Simulation summary

HSE06-D3(BJ)//r2SCAN+rVV10 predicts that the reaction O-H* + InCp → O-In* + CpH (InCp = (cyclopentadienyl)indium) on amorphous SiO2 with 4.1 OH per nm² (1.45 nm² cell) (remark: r2SCAN+rVV10 missed its lab check on barriers; one patch of a glass that a learned potential made; the slab has a lower form) has an ETS relative to the separated reactants of -0.05 eV.